Simulation summary

Task: estimate the rev-vdW-DF2 result for the transition state for diffusion of P into the Si/Ti-terminated TiSi(210) surface (axes b < c < a, 1.0 P atoms/nm², between its most stable site on the surface and that up to 2.15 Å deep) (remark: the saddle leads to a state with a displaced host atom).
Answer: P vibrational frequency (lower of two transverse modes, frozen lattice) 351 cm⁻¹ and frequency ν of the stiffer of the two P vibrations perpendicular to the diffusion path, host held fixed 373 cm⁻¹

Task: estimate the rev-vdW-DF2 result for the saddle point for P migration into the Si-terminated (10-12) surface of TaSi$_2$ (P coverage 1.0 atoms/nm², between the most stable subsurface sites at depths of up to 2.15 Å and 2.15–4.3 Å) (remark: rough, as the saddle is mainly a motion of other atoms; the saddle leads to a state with a displaced host atom).
Answer: P vibrational frequency (lower of two transverse modes, frozen lattice) 363 cm⁻¹ and frequency ν of the stiffer of the two P vibrations perpendicular to the diffusion path, host held fixed 504 cm⁻¹